Formula; Case; Functional; Remark; Ea,app (from the gas-phase reactant) [eV]
CH3CH2I(ads) → CH2CH2I(ads) + H(ads) on Me-amd-precovered (3.1 nm⁻²) Ru(0001); 1.59 nm² cell, Me-amd: N,N'-dimethylacetamidinate; optB88-vdW//rev-vdW-DF2; "the same calculation in rev-vdW-DF2 missed its lab check on clean surfaces' barriers; any barrier to entering the layer is left out; only an estimate, as no saddle converged; a reactant or product has no intact minimum; further bonds break past the saddle"; 0.26
elementary step NH3(ad) → NH2(ad) + H(ad) on acac-modified Mo(110) (ligand density 2.3 nm⁻²); 1.75 nm² cell, acac: acetylacetonate; r2SCAN+rVV10//rev-vdW-DF2; "the same calculation in rev-vdW-DF2 missed its lab check on clean surfaces' barriers; the layer has a lower arrangement that the search missed; any barrier to entering the layer is left out"; -0.45
elementary step HCOOH(ad) → HCOO(ad) + H(ad) on acac-modified Rh(211) (ligand density 1.7 nm⁻²); 1.78 nm² cell, acac: acetylacetonate; optB88-vdW//rev-vdW-DF2; "the same calculation in rev-vdW-DF2 missed its lab check on clean surfaces' barriers; any barrier to entering the layer is left out"; -0.71
the reaction Si2H6* → SiH3SiH2* + H* on Si-terminated tetragonal MoSi2(112) precovered with 4.0 PF3 per nm²; 1.24 nm² cell; optB88-vdW//rev-vdW-DF2; "the same calculation in rev-vdW-DF2 missed its lab check on clean surfaces' barriers; the layer has a lower arrangement that the search missed; the surface itself rearranges; counts from the reactant's rearranged layer; the top may be too high, as its layer is in a higher form than the reactant's; the search may have missed a lower arrangement of the layer"; -0.08